Calculated properties

| formula | space group | measured | functional | theoretical band-gap energy [eV] |
|---|---|---|---|---|
| α-FeP4 | P21/c | band gap 0.32 eV (monoclinic, 300 K, thermal gap, twice the resistivity activation energy, resistivity vs temperature) | optB88-vdW | 0.89 |